Simulation summary

Crystal, Case, Theory, Remark, Result
SiH4(a) → SiH3(a) + H(a) on the Mo(110) surface with a preadsorbed chlorine density of 5.3 atoms/nm², cell cross-section 1.12 nm^2, harmonic transition-state theory on r²SCAN+rVV10//rev-vdW-DF2, "the same calculation in rev-vdW-DF2 missed its lab check on clean surfaces' barriers; the layer rearranges into a higher form than its reference, and a lower one may exist; it may split as it lands", base-10 logarithm of the forward reaction rate constant in s⁻¹ at 200 °C 12.9; base-10 logarithm of the forward reaction rate constant in s⁻¹ at 300 °C 13.0; base-10 logarithm of the forward reaction rate constant in s⁻¹ at 400 °C 13.0
the reaction O2* → 2 O* on Ru(0001) precovered with 5.9 O per nm², 1.02 nm² cell, harmonic transition-state theory on r²SCAN+rVV10//rev-vdW-DF2, "the same calculation in rev-vdW-DF2 missed its lab check on clean surfaces' barriers; no saddle, as the path falls straight to the products", "base-10 logarithm of the forward reaction rate constant in s⁻¹ at 200 °C 12.5; base-10 logarithm of the forward reaction rate constant in s⁻¹ at 300 °C 12.6; base-10 logarithm of the forward reaction rate constant in s⁻¹ at 400 °C 12.7; log10 of the site-normalized backward rate constant in s⁻¹ at unit coverages, 300 °C -13.3"